DFT results

(100) Sn<sub>2</sub>Al<sub>2</sub>La<sub>3</sub> surface [No. 71], 8.8 Å slab by HSEsol => work function 3.60 eV
(001) GaMgAs surface [No. 5], 7.5 Å slab by HISS+SOC => density of states within about 0.2 eV of the Fermi level 0.050 states/eV per atom